| Formula | Space group | System | Functional | Remark | Result |
|---|---|---|---|---|---|
| splitting of Al(CH3)F2* into AlF2* + CH3* on the mixed aluminum/iridium-terminated IrAl(110) surface | - | - | harmonic transition-state theory on RPBE//rev-vdW-DF2 | an earlier saddle may be higher; only an estimate, as no saddle converged | log10 of the forward rate constant in s⁻¹ at 200 °C 9.1; log10 of the forward rate constant in s⁻¹ at 300 °C 9.7; log10 of the forward rate constant in s⁻¹ at 400 °C 10.1; log10 k_b (s⁻¹ per site, unit coverages) at 300 °C 8.6; log10 of the reactive sticking probability at 300 °C 0.0 |
| Ir (iridium) | Fm-3m, No. 225 | suspended 0.81 nm diameter [111]-oriented nanowire, 24 atoms/cell | r²SCAN | magnetic here, unlike the bulk, perhaps spuriously; functionals differ widely on its moments; another spin state competes | maximum magnetic moment per atomic site 0.60 μ_B; lowest site magnetic moment (largest moment taken as positive) -0.60 μ_B; net magnetic moment per 24-atom cell (sum of atomic moments) 0.00 μ_B |
| OH-terminated amorphous Al2O3 (7.2 OH nm⁻²) | - | surface Al atom (bonded to 4 O, and to C of the adsorbate; 1.5 Å below the adsorbate-free surface's top heavy atom) beside reacted ZnEt2 (split into C2H5Zn (on O) and C2H5 (on Al)), adsorbed at an areal density of 0.45/nm² | r2SCAN+rVV10 | one small patch, and a learned potential made the glass; the surface is metastable, as it has a lower form; other products may be lower | d_min(Al–O) 1.89 Å; longest Al-O bond distance 2.00 Å; bond length between surface Al and adsorbate C 1.98 Å |
| gaseous WF5(OtBu) | - | name: (tert-butoxo)pentafluorotungsten | ωB97X-D3(BJ) | - | q_Hirshfeld(W) 0.92 e; per-atom F Hirshfeld charge -0.20 e; Hirshfeld (stockholder) charge of the t-butoxy moiety 0.08 e |
| the gas-phase reaction Al(N(CH3)2)Br2 → Al(N(CH3)2)Br + Br | - | - | a collision-limit estimate on ωB97M-V//PBE0-D3(BJ) with Lindemann falloff | not checked against measurements | decadic logarithm of the maximum rate coefficient in s⁻¹ at 300 °C in 100 Pa of N2 -21.5 |
| P21/c monoclinic phase of Hf0.5Zr0.5O2 with Cd dopants at 6.25% of cation sites and charge-neutralizing O vacancies at 3.12% of sites | - | zero pressure, one Hf15Zr15Cd2O62 SQS | r2SCAN+rVV10 | - | lattice parameter β of the monoclinic cell 99.3 °; cell volume normalized per cation site 34.86 Å3 |
| hydrogenated amorphous silicon carbonitride (SiCN:H) with 39% H (modelled as Si36N22C28H54) | - | reaction Si-N + HF → Si-F + H-N of one molecule with one Si-N bond, at one 1.76 Å bond picked for a low transition state, with the attacked Si bonded to 1 H, 1 N and 2 C, and the leaving N to 3 Si at angles of 106° and 117° to the bond | transition-state theory on r2SCAN+rVV10 | not checked against measurements; the glass is a bond-switching model; may be several orders of magnitude too high; the highest of 2 saddles; rough, as the saddle's unstable mode wasn't resolved; no tunnelling or back reaction | log10 of the reaction rate constant k in s⁻¹ at 25 °C, starting from the molecular precursor state beside the bond 7.2; reaction rate per bond at 25 °C in equilibrium with a gas reservoir at 1 bar (log10 of the value in s⁻¹) 7.2 |
| conversion of one MoBr4(g) with 2 HCOOH(g) to Mo(s), releasing 2 CO2(g) and 4 HBr(g) | - | - | ωB97M(2) with measured sublimation enthalpies | the same calculation in ωB97M-V missed its lab check | reaction enthalpy at 298 K -0.15 eV |
| H-passivated Si(001)-2×1, except at the reaction site, with a single P atom in the closest non-bonded top-layer site of the same type | - | reaction Cl* + H* → HCl(g) (recombinative desorption) at neighbouring atoms of two dimers in one row (Si-Cl and Si-H), no H on P, 2.36 nm² surface cell | r2SCAN+rVV10 | not checked against measurements | energy of reaction to the separated products 3.14 eV; ΔE(ads. products), pre-desorption reaction energy 2.94 eV; desorption energy of the gas-phase product 0.20 eV |
| fluorite ceric oxide | - | Ru_i defect | r²SCAN | the spin is unsure; a lower state may be missing | no. of unpaired e⁻ (charge +4) 0.0; no. of unpaired e⁻ (charge +3) 1; no. of unpaired e⁻ (charge +2) 0.0; Ru site-projected magnetic moment inside the PAW augmentation sphere, defect charge +3 0.76 μ_B |
| gaseous RuHCl2⁺ | - | triplet, cation of: dichlorohydridoruthenium | ωB97M-V//ωB97X-D3(BJ) | - | electronic energy of the quintet relative to the triplet 0.33 eV |
| aqueous [CdCl(H2O)5]⁺ | - | octahedral, singlet | ωB97M-V/SMD//B3LYP-D4 with no outer waters | - | IAO partial charge of Cd 1.54 e; Cl ligand charge (IAO) -0.82 e; mean IAO fragment charge per aquo ligand 0.05 e; intrinsic atomic orbital (IAO) charge of the most positive hydrogen 0.429 e |